Calculated properties

compound; symmetry; case; functional; remark; result
AlGaIn4Sb6; C2, No. 5; -; PBEsol; -; electronic DOS in a window of about ±0.4 eV centered on the Fermi energy 0.398 states/eV per atom
Cu3Sb4Y3; I-43d, No. 220; phosphorus replacing antimony (PSb), 1 of 16 replaced; r²SCAN+SOC; doubtful: it includes the strain energy of another functional's geometry; substitution energy E_sub -0.02 eV
SeSr6Te5; C2/m, No. 12; (010) face, 13.9 Å thick layer; HSE06; -; EA 2.42 eV
GaY3Zn2; C2/m, No. 12; -; SevenNet-l3i5 (machine-learned potential); -; atomic volume 23.0 A^3/atom
OSc3Zn; P63/m, No. 176; neutral oxygen vacancy (VO), 30-atom supercell, referenced to the pure elements; HSE06; doubtful: it includes the strain energy of another functional's geometry; E_f 6.04 eV
In3Pd2; P-3m1, No. 164; arsenic replacing indium (AsIn) (6-fold site), 1 of 18 replaced; r²SCAN; -; substitution energy E_sub 1.07 eV
CN3Nb2Ti2; P4mm, No. 99; -; rev-vdW-DF2; doubtful: it includes the strain energy of another functional's geometry; enthalpy of formation -1.45 eV per atom
BGa3InP5; R3m, No. 160; (11-20) face, 5.7 Å thick layer; PET-MAD-S 1.6+D3(BJ) (machine-learned potential); doubtful: the cells may differ in a second way, such as a distortion that only some of them made, so their differences needn't come from the stated change; surface formation energy 0.82 J/m^2